Compound, Space group, System, Theory, Remark, Result
chalcopyrite ZnGeAs2, "I-42d, No. 122", "Ga substituting for Ge, 1/10 substitution", LDA, doubtful: it includes the strain energy of another functional's geometry, ΔE_sub -0.30 eV
Mg2IrAl3, P63/mmc, "(10-10) surface, 13.6 Å film", r²SCAN+D3(BJ)-ATM, -, calculated band gap Eg 0.00 eV